Task: estimate the evGW0@r2SCAN result for kesterite CZTSe in I-4 (at a pressure of 1.5 GPa).
Answer: theoretical E_gap 0.3 eV
Experimentally, Cu2ZnSnSe4 (tetragonal, I-4) at ambient pressure has a band gap of 1.0 eV.

Q: What does HSE06 give for MgHgBeS3 in Imm2 (-4.5% biaxial strain in the (001) plane)?
A: The theoretical E_g^dir is 2.498 eV, the strain energy E_s is 22.75 meV per atom and the average of the two in-plane principal stresses (tension taken as positive) is -4.160 GPa.

Q: What does ωB97X give for CsRbCaH4 in I4mm?
A: The theoretical E_g^dir is 9.001 eV.

Q: What does r2SCAN give for LuCo3B2 in P6/mmm?
A: The bulk resistivity at room temperature is 16 micro-ohm cm.

Q: What does RPA@r2SCAN give for cubic calcium fluoride (Immm starting geometry)?
A: The energy difference ΔE with respect to the fluorite structure is -1.380 meV per atom.

Task: estimate the r2SCAN result for ordered CdS0.2Se0.6Te0.2 in R3m.
Answer: cell volume per atom 29 A^3/atom

Q: What does PBEsol give for Nb3Mo4 in R-3m?
A: The cell volume per atom is 16 A^3/atom.

Task: estimate the MACE-MPA-0 (machine-learned potential) result for BaFe2Se4 in I4/m (remark: not the ground state).
Answer: ΔE_f -0.7 eV/atom

Task: estimate the LAK result for Y4AsBi3 in Cmmm.
Answer: density of electronic states g(E) within roughly 0.4 eV on either side of the Fermi level 0.144 states/eV per atom

Task: estimate the HSE06 result for K2MgSnS4 in I-42m.
Answer: theoretical E_gap 3.6 eV

Q: What does LDA give for NbNi6Ge in P-6m2?
A: The density of electronic states g(E) within roughly 0.2 eV on either side of the Fermi level is 0.436 states/eV per atom.

Task: estimate the BEEF-vdW result for Cu2In3 in P-3m1.
Answer: min. optical phonon freq. at Γ (imag. as negative) 61.68 cm⁻¹